{"compound": "Ba2Pt3AuIn4", "space_group": "P-4m2", "method": "r2SCAN", "resistivity times mean free path along worst axis [×10⁻¹⁶ Ω m²]": 34.3}